crystal; symmetry; theory; N(EF) [per eV per atom]
Li2Si; R-3m, #166; r2SCAN meta-GGA; 0.17